DFT results

SnGeSb2Te2Se3 [#8] by HSE06 hybrid DFT (remark: doubtful: it includes the strain energy of another functional's geometry) → energy of mixing from SnGeSb2Te5 and SnGeSb2Se5 in the Cm structure 2.723 meV/atom
SnGeSb2TeSe4 [#8] by HSE06 hybrid DFT (remark: doubtful: it includes the strain energy of another functional's geometry) → energy of mixing from SnGeSb2Te5 and SnGeSb2Se5 in the Cm structure 5.523 meV/atom